Calculated properties

At the DFT-r2SCAN level, Al2ZnAg [R3m, no. 160] shows an Ag 4d orbital occupancy per atom of 9.8, a centre of gravity of the occupied Ag 4d states with respect to the Fermi energy of -5.65 eV, a Zn 3d orbital occupancy per atom of 10, a centre of gravity of the occupied Zn 3d states with respect to the Fermi energy of -7.91 eV, an Al 3p orbital occupancy per atom of 2.3 and a centre of gravity of the occupied Al 3p states with respect to the Fermi energy of -4.42 eV.
At the DFT-r2SCAN level, Ni4ScLu [F-43m, no. 216] shows a Ni 3d orbital occupancy per atom of 8.8 and a centre of gravity of the occupied Ni 3d states with respect to the Fermi energy of -2.05 eV.